Calculated properties

Compound  Symmetry  System  Functional  Surface energy σ [J/m2]
Mo$_2$TaTi$_2$(20$\bar{2}$5) surface  R$\bar{3}$m, no. 166  -  r2SCAN  2.71
Pd7Ge  Fm-3m  (111) surface  RPBE  0.99